First-principles data

crystal	space group	system	functional	result
monoclinic GaNbO$_4$	C2/m	temperature: 600 K	DFT (r2SCAN)	κ$_L$ along a 3.9 W/(m·K); phonon thermal conductivity along b 5.8 W/(m·K); phonon thermal conductivity parallel to c 4.2 W/(m·K)
β-HfMo2O8	C2/c	at 600 K	DFT (r2SCAN)	phonon thermal conductivity 1.5 W/(m·K); lattice thermal conductivity without isotope scattering 1.5 W/(m·K); lattice thermal conductivity at a grain size of 100 nm 1.4 W/(m·K); lattice thermal diffusivity α$_L$ 0.53 mm²/s; constant-volume heat capacity 2.90 MJ/(m³ K); anharmonic phonon linewidth as a percentage of phonon frequency (weighted by heat capacity) 5.8
NbS2Br2	P-1	at 600 K	r²SCAN+rVV10	κ$_L$ along a 3.6 W/(m·K); phonon thermal conductivity along b 3.5 W/(m·K); phonon thermal conductivity parallel to c 0.99 W/(m·K)
NiTeO4	Imma	at 600 K	r²SCAN+U	κ$_L$ along a 5.3 W/(m·K); phonon thermal conductivity along b 9.7 W/(m·K); phonon thermal conductivity parallel to c 4.8 W/(m·K)